Compound  Symmetry  System  Theory  Result
HfSn2Se6  R-3  +3.6% uniaxial strain along [11-20]  r2SCAN+D3(BJ)  strain energy 9.156 meV atom⁻¹; longitudinal stress in uniaxial tension (+) or compression (−) 3.058 GPa
Zr3GeO8  I-42m, #121  [001], [110] shear strain component = +2.25%  rigid-ion Morse (force field)  strain energy -1.658 meV atom⁻¹; τ_shear -1.489 GPa
layered lithium niobite  -  +0.8% isotropic strain within the (11-20) plane  DFT (LDA)  strain energy 1.385 meV atom⁻¹; mean in-plane stress (negative in compression) 2.928 GPa
Cd8S6SeTe  R3m, #160  -2% uniaxial strain parallel to [0001]  DFT (PBEsol)  strain energy 2.114 meV atom⁻¹; longitudinal stress in uniaxial tension (+) or compression (−) -1.283 GPa
BeMgZn2S4  P-42m, #111  -1.5% isotropic strain within the (100) plane  DFT (r2SCAN)  strain energy 2.718 meV atom⁻¹; mean in-plane stress (negative in compression) -1.564 GPa
wurtzite magnesium telluride  -  +1.5% isotropic strain within the (0001) plane  PBEsol+D3(BJ)  strain energy 2.597 meV atom⁻¹; mean in-plane stress (negative in compression) 0.862 GPa
CdZn2S3  I-4m2, #119  +1.5% isotropic strain within the (001) plane  DFT (PBEsol)  strain energy 1.913 meV atom⁻¹; mean in-plane stress (negative in compression) 1.071 GPa
Cs2RbTlPd2S4  Cm  +3.38% shear strain between [001] and [010]  PET-OMAD-S+D3(BJ) (machine-learned potential)  strain energy 3.243 meV atom⁻¹; τ_shear 1.217 GPa
ScInN2  I4_1/amd, #141  -0.75% isotropic strain within the (001) plane  PET-MAD-S 1.6+D3(BJ) (machine-learned potential)  strain energy 1.498 meV atom⁻¹; mean in-plane stress (negative in compression) -2.768 GPa
PtNi  R-3m, #166  +1% isotropic strain within the (11-20) plane  SevenNet-l3i5 (machine-learned potential)  strain energy 2.871 meV atom⁻¹; mean in-plane stress (negative in compression) 3.385 GPa
SnSi3Ge6  Cm, #8  [010], [100] shear strain component = +3.38%  SevenNet-0 (machine-learned potential)  strain energy 1.649 meV atom⁻¹; τ_shear 0.660 GPa
CsRbAgSb  Ama2, #40  -1.5% isotropic strain within the (001) plane  PET-OMAD-S (machine-learned potential)  strain energy 2.065 meV atom⁻¹; mean in-plane stress (negative in compression) -0.590 GPa